Simulation summary

GGA-PBEsol gives Mg6ZnO7 in Immm an elastic Debye temperature of 832.7 K.
GGA-PBEsol gives trigonal Ba2SrHf3O9 in P-3m1, No. 164 an elastic Debye temperature of 486.1 K.
GGA-PBEsol gives hexagonal Zn3SeTe2 in P6_3mc, No. 186 an elastic Debye temperature of 234.3 K.
r²SCAN predicts that NbAl in P-6m2 has an elastic Debye temperature of 428.8 K.
GGA-PBEsol gives RbKAuAs in Ama2 an elastic Debye temperature of 139.6 K.
BLYP gives tetragonal LaScAg2F8 in I4/mmm, No. 139 an elastic Debye temperature of 320.0 K.
HSE predicts that LiIrTe2 in R-3m has an elastic Debye temperature of 192.1 K.
PET-MAD-S 1.6 (machine-learned potential) predicts that monoclinic GaAl4BAs6 in Cm, No. 8 has an elastic Debye temperature of 398.9 K.
LDA gives orthorhombic ordered InP0.75Sb0.25 in Pmm2, No. 25 an elastic Debye temperature of 265.0 K.
GGA-PBEsol gives Nb2ReZn in P4/mmm an elastic Debye temperature of 331.3 K.
GGA-PBEsol predicts that trigonal CdMg5S5Se in P3m1, No. 156 has an elastic Debye temperature of 291.5 K.
GGA-PBEsol gives rhombohedral Cs2K2ZnBi2 in R-3m, No. 166 an elastic Debye temperature of 106.0 K.